According to DFT-r2SCAN, strontium fluoroberyllate (SrBeF4) (I41/a) has a D_calc of 3.90 g/cm3, an energy relative to competing phases of 10 meV per atom and an E_coh per atom of 5.43 eV per atom.
At the DFT-r2SCAN level, RbMnCrF6 (F-43m) shows a total magnetic moment per atom of 0.89 Bohr magnetons per atom.
According to DFT-r2SCAN, Ni4CdP3 (Imm2) has a total magnetic moment per atom of 0.00 Bohr magnetons per atom.
At the DFT-r2SCAN level, NaYMn2O6 (R32) shows a maximum on-site magnetic moment of 2.39 μB, a saturation magnetisation μ_0M_s of 0.00 T and an energy change from FM to the most stable non-FM ordering of -45 meV per magnetic atom.